Simulation summary

Calculations on PtSc2Si in Amm2 with r²SCAN yield an elastic constant C11 of 181 GPa, an elastic constant C12 of 111 GPa, an elastic constant C13 of 91.6 GPa, an elastic constant C22 of 122 GPa, an elastic constant C23 of 77.7 GPa and an elastic constant C33 of 215 GPa.